Task: estimate the PBEsol result for In2 P1 Sn1 in P63/mmc.
Answer: E_f -0.01 eV per atom

Q: What does MACE-MPA-0 (machine-learned potential) give for YMn2Co2 in I4/mmm (remark: not the ground state)?
A: The E_f is -0.01 eV per atom.

Task: estimate the rVV10 result for C6HI2N3O6 in C2.
Answer: E_f -0.08 eV per atom

Task: estimate the PBEsol result for Cs2 I6 Li1 V1 in P-3m1.
Answer: E_f -1.26 eV per atom

Task: estimate the r2SCAN result for ordered PtIn0.75Ga0.25 in I4/mmm.
Answer: E_f -0.45 eV per atom

Q: What does HSE06 give for ordered Nb2WSi1.5Ge0.5 in Imma (remark: doubtful: it includes the strain energy of another functional's geometry)?
A: The E_f is -0.50 eV per atom.

Task: estimate the r2SCAN result for Ca1 Co1 Mo1 O6 Sr1 in P42/m.
Answer: E_f -2.53 eV per atom

Task: estimate the HSE06 result for Ba2 Bi1 Ca2 S1 Sb1 in I4mm.
Answer: E_f -1.50 eV per atom